r2SCAN meta-GGA predicts that the (10-11) surface plane of Zr3Ru4In [R-3m] (terminated by Ru over Zr, Ru, Zr, Ru and Zr) has a workfunction of 3.65 eV.

r2SCAN meta-GGA predicts that the (103) surface plane of BaRuRhGe2 [I-4m2] (terminated by Ru over Ge) has a workfunction of 3.59 eV.